1. Li3(NH)(NH2) [Pm, No. 6]: HSE06 hybrid DFT calculated lowest direct bandgap 3.46 eV, calculated electronic band gap E_g with SOC included 3.31 eV
2. C14H14BrNO5 [P21, No. 4]: r2SCAN+rVV10 electron effective mass along the b axis 6.5 m_e